According to r2SCAN+rVV10 with HSE06 band edges, the B3 AlSb (110)/tetragonal CuGaTe2 (110) interface (remark: this method missed its lab check) has a conduction-band offset (film minus the substrate) of 0.40 eV.
At the r2SCAN+rVV10 with HSE06 band edges level, the t-ZrO2 (001)/scheelite-type CaWO4 (001) interface shows a valence-band offset (film minus the substrate) of 0.02 eV and a conduction-band offset (film minus the substrate) of 0.13 eV.
According to r2SCAN+rVV10, a rhombohedral LaAlO3 (01-12)/orthorhombic Ag2O3 (010) junction has a shortest interatomic distance across the interface of 2.02 Å.
According to DFT-r2SCAN, the Zr impurity in HCP Co at T = 400 K has a grain boundary segregation free energy of -0.568 eV, a segregation energy at the most favorable site of -0.709 eV and a volume change per solute atom of 10.858 Å^3.
According to r2SCAN+rVV10, a CuAu-type NbIr (100)/monoclinic Al2O3 (100) junction has a shortest interatomic distance across the interface of 2.27 Å and an interface dipole potential of 1.09 eV.
According to a dielectric-dependent hybrid+SOC, β-Al0.25In0.25Ga1.5O3/β-Al0.25Ga1.75O3 on β-Ga2O3(−201) has a conduction-band offset (second layer minus the first layer) of 0.091 eV, a calculated band gap of the first layer of 5.051 eV and a calculated band gap of the second layer of 5.247 eV.
According to DFT-r2SCAN, the ZnO (10-10)–Hf2Ga interface has an interface energy of -3.24 J/m2.
According to r2SCAN+rVV10 with HSE06 band edges, Ag (001) deposited on rutile-type GeO2 (110) has an electron Schottky barrier of 0.45 eV.